When Fm-3m RbF(100) on Pa-3 PtP2(100) is calculated with r2SCAN+rVV10, the work of separation W_sep is 0.229 J m-2, the d_min (film–substrate) is 3.34 angstrom and the interface dipole potential is -0.535 eV.